DFT results

[r2SCAN+rVV10] Li3PbI5 in Cm, monoclinic: net spin moment = 0.0 μB per atom
[r2SCAN] KIn4 in I4/mmm, tetragonal: net spin moment = 0.0 μB per atom
[r2SCAN] K3BaMgSi in P-3m1, trigonal (remark: the magnetic order is undecided): net spin moment = 0.0 μB per atom
[PBEsol] Ca5Cu2H14 in I4/mmm, tetragonal: net spin moment = 0.0 μB per atom
[r2SCAN+rVV10] CoSBr in Pmmn: net spin moment = 0.0 μB per atom
[HSE06] PbLaO2I in Cmcm: net spin moment = 0.0 μB per atom
[r2SCAN+D4] YScBr6 in R3, rhombohedral: net spin moment = 0.0 μB per atom
[optB86b-vdW] LuOBr in P4/nmm, tetragonal: net spin moment = 0.0 μB per atom
[r2SCAN+rVV10] Cu2GaTe2I in I-4m2, tetragonal: net spin moment = 0.0 μB per atom
[r2SCAN] MgAs2P2 in P21/c, monoclinic: net spin moment = 0.0 μB per atom
[r2SCAN] NaPdPS4 in I4/mcm, tetragonal: net spin moment = 0.0 μB per atom
[r2SCAN] Ba2CaWO6 in Fm-3m: net spin moment = 0.0 μB per atom
[r2SCAN] Nb4ReRu3 in Im-3m, cubic: net spin moment = 0.0 μB per atom
[r2SCAN] B3AsP2 in R3m, rhombohedral: net spin moment = 0.0 μB per atom
[r2SCAN] MgTi2N3 in Immm, orthorhombic: net spin moment = 0.0 μB per atom
[r2SCAN] Na2Ta2O5F2 in Ima2: net spin moment = 0.0 μB per atom
[r2SCAN] ReGaGe in I4mm, tetragonal: net spin moment = 0.0 μB per atom
[r2SCAN] LiLaI2 in P-6m2, hexagonal: net spin moment = 0.0 μB per atom
[r2SCAN] PaO(IO4) in Pna21: net spin moment = 0.0 μB per atom
[PBEsol] LiMgHg5 in P4/mmm, tetragonal: net spin moment = 0.0 μB per atom
[r2SCAN+rVV10] tetragonal Cs2AgBiBr6: net spin moment = 0.0 μB per atom
[r2SCAN] BiPo in P-3m1, trigonal: net spin moment = 0.0 μB per atom
[r2SCAN+rVV10] BaBeCl4 in C2/m, monoclinic: net spin moment = 0.0 μB per atom
[r2SCAN] LiCuHgS2 in P3m1, trigonal: net spin moment = 0.0 μB per atom